{"compound": "tetragonal AlPO₄ (aluminum orthophosphate)", "space_group": "#82", "system": "at 4 GPa", "method": "HSE06@PBE", "calculated lowest direct bandgap [eV]": 8.191}
{"compound": "trigonal Ag₂CuAl", "space_group": "#156", "method": "PBEsol", "unit-cell edge length a [Å]": 2.834, "c-axis length [Å]": 8.669, "volumetric mass density [g/cm^3]": 8.431, "mean NN distance [Å]": 2.624}
{"compound": "tetragonal ZrRuPtSi₂", "space_group": "#119", "method": "PBEsol", "atomic volume [A^3/atom]": 15}
{"compound": "cubic LiPtAl₂", "space_group": "#225", "method": "LDA", "density of electronic states g(E) within roughly 0.2 eV on either side of the Fermi level [states/eV per atom]": 0.236, "mean Fermi speed [10⁵ m/s]": 10.04}